1. RuNi2Cu2 (space group R-3m), (10-11) surface, 8.8 Å film: DFT (LDA) density of states within about 0.2 eV of the Fermi energy 1.195 states/eV per atom
2. calcium tin selenide CaSn4Se6, (100) slab, about 9 Å thick (on the ordered crystal's own axes), with Te for the outermost Se: DFT (r2SCAN) density of states within about 0.2 eV of the Fermi energy 0.309 states/eV per atom
3. FeZnPO5 (space group P-1), V_Fe (q = 0) (site 2 of 2), 32-atom cell: DFT (r2SCAN) average outward breathing displacement of the defect's nearest neighbours 0.204 Å, largest atomic shift in the host crystal 1.042 Å
4. intermetallic V2CuGa(010) slab (space group P21/m), 4.7 Å film: HISS density of states within about 0.2 eV of the Fermi energy 0.438 states/eV per atom
5. ordered MoS1.75Te0.25 (space group Cm), V_Mo (q = 0) (site 4 of 4), 24-atom cell, from the pure elements: r2SCAN+rVV10 (remark: doubtful: it includes the strain energy of another functional's geometry) E_form 5.00 eV
6. yttrium scandium indium nitride YScInN3 (space group P2/m), In_Y (q = 0), 24-atom cell, from the pure elements: r2SCAN+D3(BJ) E_form 4.02 eV
7. ordered Ge0.1875Si0.8125 (space group Pmm2), V_Si (q = 0) (site 9 of 9), 32-atom cell, Ge-rich: rev-vdW-DF2 (remark: doubtful: it includes the strain energy of another functional's geometry) E_form 2.70 eV
8. IrCs2ClBr5 (space group I4mm), V_Cs (q = 0), 36-atom cell, from the pure elements: MS-B86bl (remark: doubtful: it includes the strain energy of another functional's geometry) E_form 4.35 eV
9. cesium hexachlorostannate (Cs2SnCl6) (space group P-3m1), (10-10) surface, 18.7 Å film: DFT (LDA) ionization potential (IP) 6.48 eV
10. V5Cr4 (space group I4/mmm), (110) surface, 18.4 Å film: HSEsol density of states within about 0.2 eV of the Fermi energy 0.686 states/eV per atom
11. intermetallic RhPtNiAl3 (space group P4mm), Al_Pt (q = 0), 24-atom cell, from the pure elements: hybrid DFT (HSE06) (remark: doubtful: it includes the strain energy of another functional's geometry) E_form 2.22 eV
12. magnesium cadmium zinc selenide Mg3CdZn2Se6 (space group Cm), V_Mg (q = 0) (site 2 of 3), 36-atom cell: PBEsol+D3(BJ) (remark: doubtful: the moment doesn't fit the electron count, so bands are partly filled on this k-mesh) net spin magnetic moment per cell 1.63 Bohr magnetons, largest single-site spin moment (m_max) 0.224 Bohr magnetons
13. lanthanum platinum arsenide LaPtAs (space group P-6m2): PET-OMat-S (machine-learned potential) mean atomic volume 22.7 A^3/atom
14. MgZr3 (space group P4/mmm), neutral Zr vacancy (next to 4 Mg and 8 Zr), 36-atom cell: mBEEF density of states within about 0.4 eV of the Fermi energy 0.975 states/eV per atom
15. WMoCrC3 (space group Amm2): DFT-PBEsol (remark: doubtful: it relaxed to a cell whose proportions differ from the given one's by over 8%) Debye temperature (elastic) 770.8 K
16. intermetallic Au2Al, (110) slab, about 10 Å thick, with Cu for the outermost Au: DFT (r2SCAN) work function 4.52 eV